First-principles data

According to DFT-r2SCAN, Se3 Zr2 [#15] has a number of electrons in occupied 4d states per Zr atom of 3.0, a number of electrons in occupied 4p states per Se atom of 4.5 and a centre of gravity of the occupied Se 4p states with respect to the Fermi energy of -4.20 eV.
At the DFT-r2SCAN level, Ga3 La2 Pd2 [#12] shows a ρλ product along the least favorable axis of 21.9 ×10⁻¹⁶ Ω m².
At the DFT-r2SCAN level, Ag7 Au3 Sn1 [#156] shows an average volume per atom of 18.8 Å^3/atom.
According to r2SCAN+U, Ce1 Cr1 O8 P2 [#147] has a bulk/shear modulus ratio of 1.18, a longitudinal speed of sound of 5.78 km s⁻¹, a v_t of 3.64 km s⁻¹, a Debye sound velocity v_D of 4.01 km s⁻¹, a T_Debye of 524 K and an amorphous limit of the lattice thermal conductivity of 1.4 W/(m K).